At the AM05 level, ferroelectric LiTaO3 in R3c shows an energy relative to the Cmcm phase of -173.1 meV/atom.
At the RPA@r²SCAN level, BrI in P6₃/mmc (remark: doubtful: it includes the strain energy of another functional's geometry) shows an energy relative to the Cmcm phase of 534.0 meV/atom.
At the RPA@r²SCAN level, VC in P63/mmc (started as NiAs type) (remark: doubtful: it includes the strain energy of another functional's geometry) shows an energy relative to the Cmcm phase of -279.0 meV/atom.
At the vdW-DF level, LaRuC₂ in P4₁ (remark: doubtful: it includes the strain energy of another functional's geometry) shows an energy relative to the Cmcm phase of 8.67 meV/atom.
At the SG4 level, LaBi2 in Cmmm (remark: doubtful: it includes the strain energy of another functional's geometry) shows an energy relative to the Cmcm phase of 8.34 meV/atom.
At the LDA (VWN) level, PuPt in R-3m (remark: not the ground state; doubtful: it includes the strain energy of another functional's geometry) shows an energy relative to the Cmcm phase of 294.5 meV/atom.
According to BEEF-vdW, lanthanum monogermanide in P6₃/mmc (started as wurtzite) (remark: doubtful: it includes the strain energy of another functional's geometry) has an energy relative to the Cmcm phase of 556.4 meV/atom.
According to HSE06+D3(BJ), oxygen in Cmcm (started as P-1) has an energy relative to the Cmcm phase of 0.00 meV/atom.
According to LDA (VWN), copper dioxide in P4₂/mnm (remark: doubtful: it includes the strain energy of another functional's geometry) has an energy relative to the Cmcm phase of -70.59 meV/atom.
According to DFT-LDA, CaZn in P4/mmm (remark: doubtful: it includes the strain energy of another functional's geometry) has an energy relative to the Cmcm phase of 4.04 meV/atom.
According to WC, PbFBr in Cmcm (started as P21/m) (remark: doubtful: it includes the strain energy of another functional's geometry) has an energy relative to the Cmcm phase of -0.03 meV/atom.
At the HSE06 hybrid DFT level, scandium disilicide in P6/mmm (remark: doubtful: it includes the strain energy of another functional's geometry) shows an energy relative to the Cmcm phase of 169.4 meV/atom.